Simulation summary

| Compound | System | Method | Remark | Result |
|---|---|---|---|---|
| a Ge dangling bond (backed by three O) with added F near the interface of GeO2 on Ge(001) | 3.6 Å into the amorphous GeO2 from interface 2 | HISS | one site in one model; a nearby site is lower; a lower state of another sort isn't counted; the site was built around H, so may be tight; a lower structure may be missing; not checked against measurements | energy of passivation with F<sub>2</sub> molecules as the source or sink of atoms (E<sub>F</sub> midway between the Ge VBM and CBM, negative if exothermic) -4.70 eV; reaction energy ΔE of defect + HF → passivated defect + 1/2 H<sub>2</sub> (Fermi level at Ge midgap, negative when exothermic) -1.66 eV |
| an O vacancy with added F near the interface of Al2O3 on In-terminated InP(001) | 0.1 Å into the amorphous Al2O3 from interface 1, the upper cation-terminated (001) face of InP against Al2O3 | HISS | one site in one model; includes a wider rearrangement of the stack; not checked against measurements | ΔE(passivation) with F<sub>2</sub> molecules as the source or sink of atoms, for ε<sub>F</sub> at midgap in InP (negative values exothermic) -6.05 eV; passivation energy E<sub>pass</sub> (HF in, 1/2 H<sub>2</sub> out, negative = exothermic) at midgap Fermi level of InP -3.01 eV |
| near-interface Ga dangling bond (three N neighbours) with an extra F, Si<sub>3</sub>N<sub>4</sub> on GaN(1-100) | d<sub>int</sub> = 0.6 Å (in GaN, from interface #1) | HSE | one site in one model; the site was built around H, so may be tight; a lower structure may be missing; the passivant also bonds to other atoms; not checked against measurements | ΔE(passivation) with F<sub>2</sub> molecules as the source or sink of atoms, for ε<sub>F</sub> at midgap in GaN (negative values exothermic) -2.80 eV; passivation energy E<sub>pass</sub> (HF in, 1/2 H<sub>2</sub> out, negative = exothermic) at midgap Fermi level of GaN 0.11 eV |